DFT results

When a neutral B interstitial in LiBa3Ta2O9 (space group P-3m1) (30-atom cell) is calculated with r2SCAN, the max. displacement of host atoms is 0.810 Å.
When neutral interstitial niobium (Nbᵢ) in GaNb₄C₂P (space group P6̄m2) (32-atom simulation cell) is calculated with r2SCAN, the max. displacement of host atoms is 1.948 Å.
We ran HSE06 on neutral interstitial aluminum (Alᵢ) in Al₄MgO₇ (space group C2/c) (48-atom simulation cell) and found that its max. displacement of host atoms is 0.599 Å.
When neutral copper at an interstitial site (Cuᵢ) in Mn₂GeI₆ (space group P3̄1m) (27-atom simulation cell) is calculated with r²SCAN+rVV10 (remark: not the ground state), the max. displacement of host atoms is 0.373 Å.
When neutral interstitial silicon (Siᵢ) in PdRhLaSi₂ (space group I4̄m2) (25-atom simulation cell) is calculated with r2SCAN, the max. displacement of host atoms is 0.819 Å.
We ran r2SCAN on neutral interstitial arsenic (Asᵢ) in Ga₃NPAs (space group P3m1) (36-atom simulation cell) and found that its max. displacement of host atoms is 1.521 Å.
We ran r2SCAN on neutral interstitial oxygen (Oᵢ) in Cs₂TeOF₄ (space group Cmcm) (32-atom simulation cell) and found that its max. displacement of host atoms is 0.282 Å.
We ran r2SCAN on neutral oxygen at an interstitial site (Oᵢ) in Al₈NP₇ (space group P4̄m2) (64-atom simulation cell) and found that its max. displacement of host atoms is 0.534 Å.